compound; system; method; remark; result
HCN(a) → CH(a) + N(a) on the Al-terminated (101̄1) face of Ni₂Al₃; -; rev-vdW-DF2; this method missed its lab check; "transition-state energy relative to the adsorbed reactant 1.39 eV; transition-state energy referenced to the vapor-phase reactant -1.08 eV"
H-transfer step from adsorbed CHCF to the Ir(100) surface, CHCF* → CCF* + H*; -; r2SCAN+rVV10//rev-vdW-DF2; the same calculation in rev-vdW-DF2 missed its lab check; "transition-state energy relative to the adsorbed reactant 1.16 eV; transition-state energy referenced to the vapor-phase reactant -3.65 eV"
reaction AlCl3* → AlCl2* + Cl* on Al-terminated θ-CuAl2(001) precovered with 2.2 dmap per nm²; 1.83 nm² cell, dmap: 1-dimethylamino-2-propoxide; optB88-vdW//rev-vdW-DF2; "the same calculation in rev-vdW-DF2 missed its lab check on clean surfaces' barriers; the surface itself rearranges; the layer rearranges into a higher form than its reference, and a lower one may exist"; transition-state energy relative to the adsorbed reactant 0.57 eV
the reaction Si(CH3)(N(CH3)2)* → SiN(CH3)2* + CH3* on W(110); -; optB88-vdW//rev-vdW-DF2; the same calculation in rev-vdW-DF2 missed its lab check; transition-state energy relative to the adsorbed reactant 1.06 eV
MoO₂* dissociation to MoO* + O* over Si-precovered, Si-terminated tetragonal MoSi₂(112) (16.9 adatoms/nm²); 1.24 nm² surface supercell; rev-vdW-DF2; "this method missed its lab check on clean surfaces' barriers; the surface itself rearranges; the layer rearranges into a lower form than its reference; the layer has a lower arrangement that the search missed; the barrier may be far too high, as the path may not begin at the reactant's lowest pose; the saddle has no imaginary mode on a rigid slab; counts from the reactant's rearranged layer"; "transition-state energy relative to the adsorbed reactant 0.32 eV; reverse activation barrier from the separately adsorbed products 0.36 eV"
reaction Rh(CH2CHCHCH2)(Cp)* → Rh(cyclo[CCHCHCHCH])(CH2CHCHCH2)* + H* on Rh(111) precovered with 1.9 (Cp) per nm²; 1.57 nm² surface supercell; rev-vdW-DF2; "this method missed its lab check on clean surfaces' barriers; an adsorbate's ring lies on the surface, and has nearly left its metal; an adsorbed state may be short-lived"; transition-state energy relative to the adsorbed reactant 0.51 eV
the reaction SiHCl3* → SiHCl2* + Cl* on Si-terminated PtSi(011) (axes b < a < c) precovered with 3.8 PF3 per nm²; 1.58 nm² cell; RPBE//rev-vdW-DF2; "the layer has a lower arrangement that the search missed; the barrier may be too high, as the path starts above the reactants' lowest state; the layer rearranges into a higher form than its reference, and a lower one may exist; the saddle is mainly another motion than the bond's breaking; the reactant is unbound in this method, so this means little"; transition-state energy relative to the adsorbed reactant 1.12 eV
H loss from cyclo[C(CC)CHCHCHCH]* to the surface, giving cyclo[C(CC)CCHCHCH]* + H*, on Al/Ru-terminated RuAl(110); -; r2SCAN+rVV10//rev-vdW-DF2; "the same calculation in rev-vdW-DF2 missed its lab check; the slab's lower magnetic state isn't used"; transition-state energy relative to the adsorbed reactant 0.46 eV